{"formula": "(11-20)-oriented Si2CGe surface", "sg": "R3m", "case": "6.9 Å slab", "xc": "PBEsol", "near-Fermi-level density of states (DOS, window half-width ≈ 0.2 eV) [states/eV per atom]": 0.291}
{"formula": "(11-20)-oriented GeSi5 surface", "sg": "P3m1", "case": "H-terminated 5.8 Å slab", "xc": "HSE06@PBE", "ionization energy [eV]": 5.2}
{"formula": "SnGeTiSiO8", "sg": "Imm2", "case": "N substituting for O (next to 1 Ge, 1 Si and 1 Ti), 1 in 24", "xc": "RPBE", "net spin magnetisation per cell [μB]": 1, "max. atomic spin moment m_s [μB]": 0.839}
{"formula": "(11-20)-oriented Pb5SSe2Te2 surface", "sg": "R3m", "case": "8.8 Å slab", "xc": "PBEsol", "surface formation energy [J m⁻²]": 0.3}
{"formula": "Ga2In2As3P", "sg": "Fmm2", "case": "point defect Ga(In)[0], biaxially strained by -1% in the (010) plane (tetragonal {100}), cell of 32 atoms", "xc": "PBEsol", "average outward breathing displacement of the defect's nearest neighbours [Å]": -0.134, "displacement d_max of the most displaced host atom [Å]": 0.140}
{"formula": "Al5InN6 (aluminum indium nitride)", "sg": "P31m", "xc": "MACE-MPA-0+D3(BJ) (machine-learned potential)", "maximum zone-centre phonon frequency ω_max of the modelled cell [cm⁻¹]": 780.7, "E_mix (ref. AlN and InN, both P63mc) [meV/atom]": 14.56}
{"formula": "AlGaIn2As3N", "sg": "Pm", "xc": "PBE", "E_f [eV per atom]": -0.2}
{"formula": "Zr2Hf2Se4Te3S", "case": "two-dimensional crystal", "xc": "PBE", "remark": "doubtful: it includes the strain energy of another functional's geometry", "mixing enthalpy ΔH_mix with respect to Hf4Se4Te3S and Zr4Se4Te3S in the same 2D structure [meV/atom]": -0.995}
{"formula": "SnMgTiTe4", "case": "Bi substituting for Sn in a sheet, 1 in 4", "xc": "MACE-MPA-0 (machine-learned potential)", "energy of substitution [eV]": 0.4}
{"formula": "intermetallic CoIr", "sg": "P4/mmm", "xc": "PBEsol", "near-Fermi-level density of states (DOS, window half-width ≈ 0.4 eV) [states/eV per atom]": 1.314, "near-E_F spin polarization [%]": -6.09, "max. atomic spin moment m_s [μB]": 0.984}
{"formula": "(100)-oriented rutile-type CrO2 surface", "case": "6.6 Å slab", "xc": "LDA", "computed VBM–CBM gap [eV]": 0.0}
{"formula": "sellaite (MgF2)", "case": "(100) facet, 9.4 Å slab", "xc": "HSE06@PBE", "computed minimum direct band gap [eV]": 8.712, "expt.": "bulk MgF2 (P42/mnm): band gap = 12.2 eV"}